Task: estimate the r2SCAN+rVV10 result for BaIn4Se7 (Pc) (temperature: 300).
Answer: κ$_{L}$ along the highest-κ direction at 300 K (r2SCAN, BTE) 0.53 W/m·K, isotopically pure average lattice thermal conductivity at 300 K (r2SCAN, BTE) 0.37 W/m·K, four-phonon scattering rate of heat-carrying phonons normalized to their total rate at 300 K (Boltzmann equation, r2SCAN functional) 16.5 %, cutoff MFP giving half of the total lattice thermal conductivity at 300 K by the BTE with the r2SCAN meta-GGA 9.8 nm, κ$_{ph}$,a (300 K, r2SCAN BTE) 0.52 W/m·K and lattice thermal conductivity along the b axis at 300 K (BTE, r2SCAN) 0.29 W/m·K

Q: What does r2SCAN, from the Fermi surface give for Sn$_{3}$PtSr (I4mm, no. 107)?
A: The directionally averaged Drude plasma energy is 4.20 eV.

Q: What does PBEsol, with HSE06's band energies give for AlMg$_{2}$AgTe$_{4}$ (I$\bar{4}$2m, no. 121) (carriers: electrons)?
A: The acoustic-phonon resistivity share ρ$_{ac}$/ρ for electrons (nearest 5%) is 5 % and the m*$_{DOS}$ (electrons, HSE06 bands) is 0.17 m₀.

Task: estimate the r2SCAN result for the (3 1 $\bar{1}$) facet of HfCd$_{2}$O$_{4}$ (C2/m, no. 12).
Answer: γ$_{surf}$ 0.9 J/m²

Q: What does HSE06 give for Cr$_{2}$NaRb$_{3}$O$_{8}$ (P$\bar{3}$m1, no. 164)?
A: The calculated min. direct gap is 4.54 eV.

Task: estimate the HSE06 result for Mg4ZnO5 (C2/m).
Answer: calculated electronic band gap 5.4 eV

Q: What does r2SCAN+rVV10 give for the (0 1 1) facet of Au$_{2}$SrSiSe$_{4}$ (C222$_{1}$, no. 20)?
A: The ionization energy is 5.5 eV.

Task: estimate the r2SCAN+DMFT at 600 K with no U on the anions result for Ti$_{2}$HfN$_{2}$ (R$\bar{3}$m, no. 166) (double counting: following, bands: r2scan, kelvin: 600, wavelength: 5000).
Answer: paramagnetic gap from the DMFT optics calculation 0.0 eV, DMFT-calculated reflectivity R at λ = 5000 nm 86 %, α(5000 nm) from DMFT 28.6 per μm, DMFT optical spectral weight below 0.5 eV relative to band theory 98 %, DMFT solar absorptance of a flat surface 43 % and DMFT-calculated visible light transmission (VLT) through a 10 nm metal layer 28 %

Task: estimate the r2SCAN's bands fitted to HSE06's (with spin-orbit coupling) result for Cu$_{2}$SrGeSe$_{4}$ (Ama2, no. 40) (temperature: 600, bands: hse06, doping: 19).
Answer: band gap (+) or band overlap (−) of the band structure used, in HSE06 with SOC 1.70 eV

Task: estimate the r2SCAN result for AlYSe$_{3}$ (Pnma, no. 62).
Answer: bulk modulus B 69 GPa

Task: estimate the r2SCAN result for the (1 1 0) facet of Al$_{2}$SbAs (I$\bar{4}$2d, no. 122).
Answer: ionization energy 5.3 eV

Q: What does r2SCAN, for the best-conducting or the mean polarisation give for rock-salt DySb (remark: above a zero of ε1 at 0.57 eV that is too damped to count)?
A: The lowest plasmon energy for the electric field along the most conductive direction or averaged over directions is 15.24 eV.

Q: What does r2SCAN give for Ga$_{2}$Zr$_{4}$S (Pbam, no. 55)?
A: The spectral width of the hyperbolic region is 0.00 eV, the chroma C* is 1, the lightness L* is 75.2, the a* value is -1, the color coordinate b* is 0.0 and the minimum principal-axis plasma energy ħω_p,min is 2.23 eV.

Task: estimate the r2SCAN+DMFT at 600 K with no U on the anions result for V$_{2}$TaN$_{3}$ (C2/m, no. 12) (double counting: following, bands: r2scan, kelvin: 600, wavelength: 633) (remark: as a metal, which may be false).
Answer: paramagnetic gap from the DMFT optics calculation 0.0 eV, DMFT-calculated reflectivity R at λ = 633 nm 55 %, α(633 nm) from DMFT 63.5 per μm, DMFT optical spectral weight below 0.5 eV relative to band theory 56 %, DMFT solar absorptance of a flat metal surface 41 % and visible light transmittance of a 10 nm film (DMFT) 31.6 %

Q: What does r2SCAN give for SnPbO$_{4}$ (P3$_{1}$21, no. 152)?
A: The cell volume per atom is 16 Å^3/atom.

Task: estimate the r2SCAN+rVV10 result for ZnMg$_{2}$S$_{3}$ (Cc, no. 9).
Answer: hydrostatic piezoelectric coefficient d$_{h}$ 0.0 pC/N, maximum shear piezoelectric coefficient 8.5 pC/N, max. thickness-shear k² 3.8 % and figure of merit for sensing in a substrate-clamped film 4.9 GV/m